Crystal; Symmetry; System; Functional; Remark; Electron band mass [m_0]
cubic PbHfO3; Pm-3m; -; r2SCAN+rVV10; -; 0.28
YHCl2; P63/mmc; -0.5% uniaxial strain along [1-100]; DFT-LDA; -; 0.71
Br3F; Cmc21; external pressure of 2 GPa; optPBE-vdW; -; 0.49
CuAlO2; Pna21; -; vdW-DF-C09; doubtful: the gap is so narrow that the bands may be inverted; 0.53
LaSH; P-6m2; at 9 GPa; DFT-LDA; -; 0.34
Ba3RhC3N3; P63/m; [11-20] axis strained uniaxially by -1.6%; GGA-PBEsol; -; 0.75
C5H4N2O2; P21/m; external pressure of 2 GPa; rVV10; doubtful; 2.84
C9H9NO2; P-1; +1.2% biaxial strain parallel to (001); r2SCAN+D3(BJ); doubtful; 1.51
NaLi2Rh3Se6; R-3; with the lattice vectors of NaLi2Rh3S6; TPSS; -; 0.47
Cu2HgSiS2Te2; Fmm2; -; r²SCAN; doubtful: the gap is so narrow that the bands may be inverted; 0.16
Zn2Cd3SeTe4; Cm; -; AM05; -; 0.07
MgB2GeO6; R-3; sheared by +1.5% between the [1-100] and [0001] axes; HSE; -; 1.02